Calculated properties

compound & symmetry & method & remark & enthalpy of mixing ΔH$_{mix}$ from the P6/mmm end members LaScCu$_{4}$ and LaScNi$_{4}$ [meV/atom] \\
\hline
LaScCuNi$_{3}$ & No. 156 & r²SCAN & doubtful: the cells may be in different spin or electronic states, so their differences needn't come from the stated change & 7.573 \\